First-principles data

formula; system; method; result
Cu + Ru system (two neutral atoms in free space); most stable electronic state found within the spin-unrestricted approach; scalar-relativistic r2SCAN; "total spin squared ⟨S²⟩ at an interatomic distance of 0.3 Å 0.76; total spin squared ⟨S²⟩ at an interatomic distance of 0.35 Å 0.76; total spin squared ⟨S²⟩ at an interatomic distance of 0.4 Å 0.76; total spin squared ⟨S²⟩ at an interatomic distance of 0.45 Å 0.76; total spin squared ⟨S²⟩ at an interatomic distance of 0.5 Å 0.76; total spin squared ⟨S²⟩ at an interatomic distance of 0.6 Å 0.76"
Li + I system (two neutral atoms in free space); most stable electronic state found within the spin-unrestricted approach; scalar-relativistic r2SCAN; "total spin squared ⟨S²⟩ at an interatomic distance of 0.8 Å 0.00; total spin squared ⟨S²⟩ at an interatomic distance of 0.9 Å 0.00; total spin squared ⟨S²⟩ at an interatomic distance of 1 Å 0.00; total spin squared ⟨S²⟩ at an interatomic distance of 1.1 Å 0.00; total spin squared ⟨S²⟩ at an interatomic distance of 1.2 Å 0.00; total spin squared ⟨S²⟩ at an interatomic distance of 1.3 Å 0.00"
Ru + Re system (two neutral atoms in free space); most stable electronic state found within the spin-unrestricted approach; scalar-relativistic r2SCAN; "total spin squared ⟨S²⟩ at an interatomic distance of 0.8 Å 4.21; total spin squared ⟨S²⟩ at an interatomic distance of 0.9 Å 3.91; total spin squared ⟨S²⟩ at an interatomic distance of 1 Å 3.85; total spin squared ⟨S²⟩ at an interatomic distance of 1.1 Å 3.76; total spin squared ⟨S²⟩ at an interatomic distance of 1.2 Å 3.76; total spin squared ⟨S²⟩ at an interatomic distance of 1.3 Å 3.76"
an isolated pair of neutral B and La atoms; lowest electronic state found, spin-unrestricted; scalar-relativistic r2SCAN; "total spin squared ⟨S²⟩ at an interatomic distance of 1.6 Å 0.00; total spin squared ⟨S²⟩ at an interatomic distance of 1.8 Å 0.00; total spin squared ⟨S²⟩ at an interatomic distance of 2 Å 2.01"
H + V system (two neutral atoms in free space); most stable electronic state found within the spin-unrestricted approach; scalar-relativistic r2SCAN; "total spin squared ⟨S²⟩ at an interatomic distance of 1.2 Å 6.01; total spin squared ⟨S²⟩ at an interatomic distance of 1.3 Å 6.01"
C + Ba system (two neutral atoms in free space); most stable electronic state found within the spin-unrestricted approach; scalar-relativistic r2SCAN; "total spin squared ⟨S²⟩ at an interatomic distance of 1 Å 0.00; total spin squared ⟨S²⟩ at an interatomic distance of 1.1 Å 0.00; total spin squared ⟨S²⟩ at an interatomic distance of 1.2 Å 0.00; total spin squared ⟨S²⟩ at an interatomic distance of 1.3 Å 0.00; total spin squared ⟨S²⟩ at an interatomic distance of 1.4 Å 0.00; total spin squared ⟨S²⟩ at an interatomic distance of 1.5 Å 0.00"
Ne + In system (two neutral atoms in free space); most stable electronic state found within the spin-unrestricted approach; scalar-relativistic r2SCAN; "total spin squared ⟨S²⟩ at an interatomic distance of 1.8 Å 0.76; total spin squared ⟨S²⟩ at an interatomic distance of 2 Å 0.76; total spin squared ⟨S²⟩ at an interatomic distance of 2.2 Å 0.76; total spin squared ⟨S²⟩ at an interatomic distance of 2.4 Å 0.76; total spin squared ⟨S²⟩ at an interatomic distance of 2.6 Å 0.76; total spin squared ⟨S²⟩ at an interatomic distance of 2.8 Å 0.76"
an isolated pair of neutral Be and V atoms; lowest electronic state found, spin-unrestricted; scalar-relativistic r2SCAN; "total spin squared ⟨S²⟩ at an interatomic distance of 0.07 Å 3.75; total spin squared ⟨S²⟩ at an interatomic distance of 0.1 Å 3.75; total spin squared ⟨S²⟩ at an interatomic distance of 0.125 Å 3.75; total spin squared ⟨S²⟩ at an interatomic distance of 0.15 Å 3.75; total spin squared ⟨S²⟩ at an interatomic distance of 0.2 Å 1.39; total spin squared ⟨S²⟩ at an interatomic distance of 0.25 Å 0.75"